Calculated properties

Co3Pt3Ni2 [Fmmm] by r²SCAN => Pt–neighbour distance averaged over the 12 closest atoms 2.625 angstrom
Mo2CoPt5 [Amm2] by r²SCAN => Pt–neighbour distance averaged over the 12 closest atoms 2.761 angstrom
Hf2Pd3PtAu2 [C222] by r²SCAN => Pt–neighbour distance averaged over the 12 closest atoms 2.860 angstrom